First-principles data

crystal  symmetry  functional  density of states at the Fermi level [per eV per atom]
SrAu2Sb2  P21/m  r2SCAN+rVV10  0.26
ScZr3Fe8  R3m, #160  r²SCAN  0.52
VCr2B6  P6/mmm, #191  r²SCAN  0.27
plutonium diselenide (PuSe2)  P4/nmm, #129  r²SCAN  0.62
YHf2ZrN4  Imma, #74  r²SCAN  0.25
Zr5Co2  C2/c, #15  r²SCAN  0.78
Y11Mg9Pt4  Cmmm, #65  r²SCAN  0.86
V2IrSi2  P4/mbm, #127  r²SCAN  0.38